DFT results

The (111) facet of Ge [Fd-3m, No. 227] (29.5 Å thick slab, relaxed (1×1) surface, cleaved between atomic layers 2.46 Å apart) was studied in r2SCAN meta-GGA (remark: on a k-mesh that may miss the band edges), where its theoretical band gap Eg of the slab (surface states included) equals 0.00 eV.